Computed values

the gas-phase protolysis Ga(C2H5)3 + N2H4 → Ga(NH2NH)(C2H5)2 + C2H6 by r2SCAN-D4//ωB97X-D3(BJ) => ΔH<sub>rxn</sub> at 298 K -74.8 kJ/mol
amorphous SiOₓ with x = 1.75 (modelled as Si40O70), reaction Si-Si + HF → Si-F + H-Si of one molecule with one Si-Si bond, mean over 3 typical bonds by r2SCAN on r2SCAN+rVV10 geometries (remark: barely checked against measurements; the glass is a bond-switching model; probably about 0.2 eV too low, to judge by coupled cluster on molecules; many such bonds gave no path) => TS energy (relative to the isolated molecule and bare glass) 1.63 eV, E<sub>a</sub> (from the molecule's lowest state next to the bond) 1.82 eV
bare Si(100), with buckled dimers (p(2×2)), Si atom (in C3H9Si; bonded to 3 C, and to Si of the surface) of reacted SiMe3F (split into C3H9Si (on Si) and F (on Si)), coverage 0.85 per nm² by HSE06 ΔSCF on r2SCAN+rVV10 geometries (remark: not checked against measurements; other products may be lower) => core-level Si 2p3/2 binding-energy shift (relative to Si bonded to F and 3 C in gaseous SiMe3F) -2.26 eV
wurtzite AlN (space group P63mc), Ge on N's site, charge +2, spin 3/2, about C3v symmetry, nucleus: Al with 4 N at 1.86 to 2.11 Å, 1 Ge at 2.44 Å and 3 Al at 2.61 Å, 2.44 Å from the atom with the most spin by r2SCAN on HSE06 geometries => quadrupole coupling constant C<sub>Q</sub>(²⁷Al) 12.3 MHz, Voronoi spin population of the atom 0.067 electrons